At the DD-PBE0 on HSE06 geometries level, the Cr_Al defect in α-Al2O3 (charge -1, spin 2, about C1 symmetry, nucleus: Al with 6 O at 1.85 to 1.99 Å, 3.47 Å from the atom with the most spin) (remark: the isotropic part lacks core polarization) shows a ²⁷Al Fermi contact coupling A_iso of 2.51 MHz and a ²⁷Al anisotropic hyperfine constant b (A∥ = a + 2b) of 0.57 MHz.
At the PBEsol on HSE06 geometries level, the (Ca_Al–Ga_Al) defect complex in AlN (charge +1, spin 1, about C1 symmetry, nucleus: Al with 4 N at 1.85 to 1.90 Å, 1.9 Å from the atom with the most spin) (remark: the isotropic part lacks core polarization) shows a ²⁷Al Fermi contact coupling A_iso of -9.68 MHz and a ²⁷Al anisotropic hyperfine constant b (A∥ = a + 2b) of 0.23 MHz.